First-principles data

triclinic C26H8Br2F14N2O4 (P-1, #2), at a pressure of 2 GPa; mBEEF (remark: doubtful); hole mass (harmonic mean over directions): 4.754 m_e